DFT results

| Formula | System | Method | Remark | Result |
|---|---|---|---|---|
| Pt(111) with 0.9×10¹⁴ F/cm² on its terrace | etch step *PtF + *F → PtF2(g) (the Pt is an adatom, and takes F from the terrace), 1.07 nm² cell | transition-state theory on RPBE//r2SCAN+rVV10 | not checked against measurements; its electronic state is in doubt; the products lie above the transition state | log10(k/s⁻¹) for barrier crossing at 25 °C 9.1; log10(k/s⁻¹) for barrier crossing at 250 °C 10.4; log10(k/s⁻¹) for barrier crossing at 600 °C 11.1 |
| gaseous SiH2(NH2) | name: amidodihydridosilicon | ωB97M-V//ωB97X-D3(BJ) | - | cation relaxation energy (E_relaxed − E_neutral geometry) -0.98 eV; ΔE_relax (anion, neutral geometry → anion geometry) -0.72 eV |